Crystal  Space group  Method  Remark  Photon energy at which the direct absorption coefficient reaches 1 μm⁻¹ [eV]  Calculated absorption onset relative to the band gap [eV]  Photon energy at which the direct absorption coefficient reaches 10 μm⁻¹ [eV]  α_dir(589 nm) [per μm]  Ideal solar cell efficiency for a 0.5 μm thick absorber with direct absorption only [%]
SrSi2O5  Cmce  r²SCAN shifted to the HSE06 gap  -  7.04  0.81  8.44  0.00  0.0
C2H8N8O6Sr  C2/c, No. 15  r²SCAN+rVV10 shifted to the HSE06 gap  -  4.68  0.08  4.68  0.00  0.0
C8H19AlCl2N2  P21, No. 4  r²SCAN+rVV10 shifted to the HSE06 gap  -  5.68  0.29  7.94  0.00  0.0
Tl5AtF8  I-4, No. 82  r²SCAN shifted to the HSE06 gap + spin-orbit coupling  -  3.28  0.12  4.62  0.00  2.2
RbK2YF6  P21/c, No. 14  r²SCAN shifted to the HSE06 gap  -  8.65  0.18  9.46  0.00  0.0
Rb4PtSi2O7  P-1, No. 2  r²SCAN shifted to the HSE06 gap  -  5.18  0.92  6.00  0.00  0.0
ZnIn2GeO6  R3  r²SCAN shifted to the HSE06 gap  -  3.65  0.41  4.55  0.00  0.8
LaAgTiO4  P4/nmm  r²SCAN shifted to the HSE06 gap  -  3.30  0.24  4.57  0.00  1.8
Cs2Pb2Si2O7  P-3m1, No. 164  r²SCAN shifted to the HSE06 gap  -  4.50  0.05  4.61  0.00  0.0
BaP2TeO8  R32, No. 155  r²SCAN shifted to the HSE06 gap  -  4.51  0.12  4.51  0.00  0.0
iodine pentoxide  P21/c, No. 14  r²SCAN shifted to the HSE06 gap  -  4.11  0.08  4.22  0.00  0.0
CoF3  C2/c  r²SCAN+U shifted to the HSE06 gap  -  4.15  0.06  4.25  0.00  0.0
Cs2Sm2ZrS6  C2/m, No. 12  r²SCAN+rVV10 shifted to the HSE06 gap  4f levels left out  3.38  0.57  3.55  0.00  1.7
Ba2SrSn2O7  I4/mmm, No. 139  r²SCAN shifted to the HSE06 gap  -  4.29  0.48  4.96  0.00  0.0
Bi(AsF6)F2  P21/m, No. 11  r²SCAN+rVV10 shifted to the HSE06 gap  -  6.41  0.27  7.11  0.00  0.0
Ba2NpF8  C2/m, No. 12  r²SCAN shifted to the HSE06 gap  -  4.57  0.59  7.42  0.00  0.0
C8H7BrClNO  P21/c, No. 14  r²SCAN+rVV10 shifted to the HSE06 gap  -  4.49  0.09  4.56  0.00  0.0
Fe2V(PO4)3  C2/c, No. 15  r²SCAN+U shifted to the HSE06 gap  -  3.89  0.47  4.28  0.00  0.2
Fr3Sr2F7  I4/mmm  r²SCAN shifted to the HSE06 gap  -  7.47  0.20  8.85  0.00  0.0
Li4OCl2  I4/mmm  r²SCAN shifted to the HSE06 gap  -  7.12  0.42  7.22  0.00  0.0
pseudowollastonite-type BaGeO3  C2/c  r²SCAN shifted to the HSE06 gap  -  5.64  0.23  6.41  0.00  0.0
C24H30Dy2O18P6  P-1, No. 2  r²SCAN+rVV10 shifted to the HSE06 gap  4f levels left out  5.03  0.11  5.12  0.00  0.0
Na2BiInCl6  R3, No. 146  r²SCAN+rVV10 shifted to the HSE06 gap  -  3.89  0.06  3.91  0.00  0.1
C7H11LaN10O6  I212121, No. 24  r²SCAN+rVV10 shifted to the HSE06 gap  -  4.79  0.09  4.86  0.00  0.0
Cs3AlGe2O7  C2/c, No. 15  r²SCAN shifted to the HSE06 gap  -  5.62  0.32  6.77  0.00  0.0
geikielite (magnesium titanate)  -  r²SCAN shifted to the HSE06 gap  -  5.36  0.05  5.46  0.00  0.0
Sm4Si2O7Se3  I41/amd  r²SCAN shifted to the HSE06 gap  4f levels left out  3.41  0.16  3.77  0.00  1.6
CaYAl3O7  Cmm2, No. 35  r²SCAN shifted to the HSE06 gap  -  6.21  0.27  7.00  0.00  0.0
CsGeB3O7  Pna21, No. 33  r²SCAN shifted to the HSE06 gap  -  7.31  0.60  7.98  0.00  0.0
MgRh2O4  Pnma, No. 62  r²SCAN shifted to the HSE06 gap  -  3.23  0.22  3.42  0.00  2.5
C15H17N3O5  P21  r²SCAN+rVV10 shifted to the HSE06 gap  -  5.45  0.07  5.75  0.00  0.0
Rb3Ho2YSe6  C2/m, No. 12  r²SCAN+rVV10 shifted to the HSE06 gap  4f levels left out  3.56  0.82  3.62  0.00  0.8